Computed values

| compound | symmetry | functional | spectral position of the reflectivity minimum [nm] | dip reflectivity R_dip [%] |
|---|---|---|---|---|
| Cu2PS3 | Imm2, No. 44 | r2SCAN meta-GGA | 550 | 26 |
| CaCu5-type LaCu5 | P6/mmm, No. 191 | r2SCAN meta-GGA | 470 | 45 |
| Li5Si2As4 | C2/m, No. 12 | r2SCAN meta-GGA | 700 | 21 |
| Ba3Nb2O7 | I4/mmm, No. 139 | r2SCAN meta-GGA | 570 | 1 |
| Ca2Ir2GaAl | Ibam | r2SCAN meta-GGA | 500 | 54 |
| CdIn4Sb4S | R3m, No. 160 | r2SCAN+rVV10 | 450 | 36 |
| Sr2Pd3AlSn4 | P-4m2, No. 115 | r2SCAN meta-GGA | 510 | 41 |
| LaRuIn | C2/m, No. 12 | r2SCAN meta-GGA | 690 | 44 |
| Ba4Pt2In3 | C2/m | r2SCAN meta-GGA | 410 | 38 |
| CuZn | C2/m, No. 12 | r2SCAN meta-GGA | 420 | 49 |
| Ta5Nb6Sb | Immm | r2SCAN meta-GGA | 430 | 47 |
| Zr2PS2 | R-3m, No. 166 | r2SCAN+rVV10 | 560 | 22 |
| Fe3Ni2 | P4/mmm, No. 123 | r2SCAN meta-GGA | 410 | 53 |
| Sc2Hf2BiSb | I4mm, No. 107 | r2SCAN meta-GGA | 510 | 35 |
| ZnAu2SiTe4 | I-42m | r2SCAN+rVV10 | 630 | 33 |
| LaNiSi | P-6m2, No. 187 | r2SCAN meta-GGA | 430 | 39 |
| Mg2NiSn | P63/mmc, No. 194 | r2SCAN meta-GGA | 400 | 55 |
| Y8P4Se3 | C2/m, No. 12 | r2SCAN meta-GGA | 600 | 18 |
| PtIn4 | P4/mmm | r2SCAN meta-GGA | 610 | 62 |
| Sc5AgGa2 | I4/mcm, No. 140 | r2SCAN meta-GGA | 430 | 35 |
| Fe6AlSi5 | Immm | r2SCAN meta-GGA | 450 | 43 |
| Y3ZrCu4 | P4/mmm, No. 123 | r2SCAN meta-GGA | 410 | 32 |
| YCd3 | Fm-3m, No. 225 | r2SCAN meta-GGA | 570 | 57 |
| La2AgAu3In4 | P-4m2, No. 115 | r2SCAN meta-GGA | 480 | 42 |